First-principles data

gaseous OEt⁺, rearranged, cation of: ethoxyl radical by ωB97M-V//ωB97X-D3(BJ) => spin multiplicity of the ground state 1
gaseous Ta(NH2)⁻, anion of: amidotantalum by ωB97M-V//ωB97X-D3(BJ) => spin multiplicity of the ground state 4
gaseous Mo(NtBu)2⁺, cation of: bis(tert-butylimido)molybdenum by ωB97M-V//ωB97X-D3(BJ) => spin multiplicity of the ground state 2
gaseous Ru(EtCp)Me(CO)2 by ωB97M-V//PBE0-D3(BJ) => ground-state spin multiplicity 1
gaseous MoFCl2⁻, anion of: dichlorofluoromolybdenum by ωB97M-V//ωB97X-D3(BJ) => spin multiplicity of the ground state 5
gaseous MnCl by ωB97M-V//PBE0-D3(BJ) => ground-state spin multiplicity 7
gaseous WF3⁻, anion of: tungsten trifluoride by ωB97M-V//ωB97X-D3(BJ) => spin multiplicity of the ground state 3
gaseous MoCp(OMe)⁺, cation of: (cyclopentadienyl)(methoxo)molybdenum by ωB97M-V//ωB97X-D3(BJ) => spin multiplicity of the ground state 4
gaseous SiCl2I⁺, cation of: dichloroiodosilyl radical by ωB97M-V//ωB97X-D3(BJ) => spin multiplicity of the ground state 1
gaseous TiCl2(NEt2)⁻, anion of: dichloro(diethylamido)titanium by ωB97M-V//ωB97X-D3(BJ) => spin multiplicity of the ground state 3
gaseous [FeCl3]2 by ωB97M-V//PBE0-D3(BJ) (remark: spin-contaminated; a ground state's spin is unsure) => ground-state spin multiplicity 1
gaseous NiOI, name: iodooxonickel by ωB97M-V//ωB97X-D3(BJ) => spin multiplicity of the ground state 4
gaseous FeOF2⁺, cation of: difluorooxoiron by ωB97M-V//ωB97X-D3(BJ) (remark: a ground state's spin is unsure; spin-contaminated) => spin multiplicity of the ground state 4
gaseous [Cu(OAc)]2 by ωB97M-V//PBE0-D3(BJ) => ground-state spin multiplicity 1
gaseous Mo(O)Me⁺, cation of: methyloxomolybdenum by ωB97M-V//ωB97X-D3(BJ) => spin multiplicity of the ground state 3
gaseous MoCp2Me2, name: bis(cyclopentadienyl)dimethylmolybdenum by ωB97M-V//ωB97X-D3(BJ) => spin multiplicity of the ground state 1
gaseous InMePh⁻, anion of: methyl(phenyl)indium by ωB97M-V//ωB97X-D3(BJ) => spin multiplicity of the ground state 1
gaseous Pd(EtCp)2 by ωB97M-V//PBE0-D3(BJ) (remark: a ground state's spin is unsure) => ground-state spin multiplicity 3
gaseous CoEt(CO)4 by ωB97M-V//PBE0-D3(BJ) => ground-state spin multiplicity 1
gaseous WHCl2, name: dichlorohydridotungsten by ωB97M-V//ωB97X-D3(BJ) => spin multiplicity of the ground state 4
gaseous RuO2H2, name: dihydridodioxoruthenium by ωB97M-V//ωB97X-D3(BJ) => spin multiplicity of the ground state 1
gaseous RuF(NH2)⁻, anion of: amidofluororuthenium by ωB97M-V//ωB97X-D3(BJ) => spin multiplicity of the ground state 4
gaseous CrF3⁻, anion of: chromium trifluoride by ωB97M-V//ωB97X-D3(BJ) => spin multiplicity of the ground state 5
gaseous Rh(allyl)⁻, anion of: (allyl)rhodium by ωB97M-V//ωB97X-D3(BJ) (remark: more diffuse functions might bind the anion more) => spin multiplicity of the ground state 2